[r²SCAN] Ru2PtGa4 [I4/mmm, no. 139]: field gradient's asymmetry (Ru) = 0.18, field gradient Vzz (Pt) = 16.0 ×10²¹ V/m², field gradient's asymmetry (Pt) = 0.00